First-principles data

According to SevenNet-l3i5 (machine-learned potential), Co7SnAl4 (P-3m1) has a volume of 12.5 Å^3/atom.